First-principles data

With r²SCAN, we obtain for TaCrZn (R-3m) an average net Bader charge per Ta atom of 0.59 e, an average net Bader charge per Cr atom of -0.15 e and an average net Bader charge per Zn atom of -0.45 e.

With r²SCAN, we obtain for Ca2PdPtGe4 (Amm2) a reflectivity (450 nm) of 45 %, a reflectivity (550 nm) of 46 %, a reflectivity (633 nm) of 44 % and a reflectivity (650 nm) of 44 %.

Calculations on ScMgRhGa (F-43m) with r²SCAN yield a per-atom electron population of the occupied Sc(3d) states of 1.9, a mean energy of the filled scandium 3d states measured from the Fermi level of -2.08 eV, a per-atom electron population of the occupied Rh(4d) states of 8.6, a mean energy of the filled rhodium 4d states measured from the Fermi level of -2.31 eV, a per-atom electron population of the occupied Ga(4s) states of 1.4 and a mean energy of the filled gallium 4s states measured from the Fermi level of -6.79 eV.

Calculations on Cu10Ge3 (P6_3/m) with r²SCAN yield a Cu 3d projected DOS at the Fermi level (states/eV per Cu atom) of 0.077, a Ge 4s projected DOS at the Fermi level (states/eV per Ge atom) of 0.070 and a Ge 4p projected DOS at the Fermi level (states/eV per Ge atom) of 0.34.

Calculations on Ir5PtAl6 (Cmmm) with r²SCAN yield a ρλ along the worst axis of 27.9 ×10⁻¹⁶ Ω m².

With r²SCAN+rVV10, we obtain for C2H4N5NaO6 (C2/c) a valence-band separation E_v1 − E_v2 of 0.00 eV.

Calculations on LaTeBr (Pnma) with r²SCAN+rVV10 shifted to the HSE06 gap yield a refractive index n_a at 589 nm of 3.21, a real part of the refractive index for E ∥ b at 589 nm of 3.22 and an index of refraction for c-polarized light (589 nm) of 3.00.

Calculations on CaPbBi2O6 (R3) with r²SCAN yield an atomic volume of 15.6 Å³/atom.

Calculations on SrMg9In3 (C2/m) with r²SCAN yield a ΔH_f of -0.15 eV per atom.

Calculations on Zn3Fe3(AsO4)4 (P2_1/c) with r²SCAN+U yield an average Bader volume of Zn of 9.9 Å3, an average Bader volume of Fe of 11.0 Å3, an average Bader volume of As of 7.9 Å3 and an average Bader volume of O of 14.5 Å3.

With r²SCAN, we obtain for TaW (P4/nmm) an absorption cross section per particle volume (C_abs/V) for a small sphere immersed in water, 400 to 700 nm of 12 μm²/μm³ and an absorption cross section per particle volume (C_abs/V) for a small sphere immersed in water, 700 to 1350 nm of 5.1 μm²/μm³.

With r²SCAN, we obtain for CaYCu2 (P4/mmm) a bare conduction-electron plasma energy E_p of 5.09 eV, a smallest eigenvalue of the unscreened plasma frequency tensor of 4.57 eV, a lowest plasmon energy of 10.07 eV, a Q_LSP (−ε′/ε″) at 633 nm of 0.49, a solar absorptivity of the opaque material of 38 % and a luminous transmittance T_lum for a 10 nm thin film of 50 %.